DFT results

ωB97X-D3(BJ) run on gaseous SnMe2(vinyl)⁺, singlet, cation of: dimethyl(vinyl)tin finished: shortest Sn-C distance (center to ligand) = 2.069 Å, longest Sn-C distance (center to ligand) = 2.099 Å, smallest C-Sn-C angle = 118 degrees, largest C-Sn-C angle = 121 degrees
ωB97X-D3(BJ) run on gaseous SnMe2Et, name: ethyldimethyltin finished: shortest Sn-C distance (center to ligand) = 2.154 Å, longest Sn-C distance (center to ligand) = 2.162 Å, C-Sn-C angle = 107 degrees